First-principles data

Within r2SCAN, InGa₂Al₃As₆ in P3m1, no. 156 is found to have a formation energy of -0.51 eV atom⁻¹. Zr2Te in P-3m1 was studied in HSE06, where its formation energy equals -0.59 eV atom⁻¹. Within PET-OMAD-S (machine-learned potential), Ga₄Al₂As₃P₃ in P3m1, no. 156 is found to have a formation energy of -0.38 eV atom⁻¹. ordered Bi₂Te₀.₅Se₂.₅ in Cm, no. 8 was studied in PET-OMat-S+D3(BJ) (machine-learned potential), where its formation energy equals -0.37 eV atom⁻¹. MgCu₄Zn₂Ga in P4/mmm, no. 123 was studied in r2SCAN, where its formation energy equals -0.10 eV atom⁻¹. YAgTe₂ in P3̄m1, no. 164 was studied in PET-MAD-S 1.6 (machine-learned potential), where its formation energy equals -1.10 eV atom⁻¹. ZnTiTa in P4/nmm, no. 129 was studied in HSE06 (remark: doubtful: it includes the strain energy of another functional's geometry), where its formation energy equals -0.05 eV atom⁻¹. Ba₂Sc₂Si₂O in I4/mmm, no. 139 was studied in HSE06 (remark: doubtful: it includes the strain energy of another functional's geometry), where its formation energy equals -1.38 eV atom⁻¹. Within LDA, Rb₄H₂O₂BrCl in Pm, no. 6 is found to have a formation energy of -1.75 eV atom⁻¹. Within LDA, InAlPSb in P222₁, no. 17 is found to have a formation energy of -0.23 eV atom⁻¹. Within rMS-RPBEl, ordered Cd₀.₇₅Zn₀.₂₅Se in R3m, no. 160 (remark: doubtful: it includes the strain energy of another functional's geometry) is found to have a formation energy of -0.55 eV atom⁻¹. YInSe₂ in R3m, no. 160 was studied in r2SCAN, where its formation energy equals -1.50 eV atom⁻¹. Within PBEsol+SOC, CsRbLi₂Hg₂Te₄ in Cmm2, no. 35 (remark: doubtful: it includes the strain energy of another functional's geometry) is found to have a formation energy of -0.71 eV atom⁻¹. Ba₃PtO₄ in I4/mmm, no. 139 was studied in PBEsol, where its formation energy equals -2.15 eV atom⁻¹. Hf₂SnZrSe₈ in P3m1, no. 156 was studied in r2SCAN+rVV10, where its formation energy equals -1.28 eV atom⁻¹. MgSc₂SiO₆ in R3̄, no. 148 was studied in r2SCAN+D3(BJ), where its formation energy equals -3.38 eV atom⁻¹.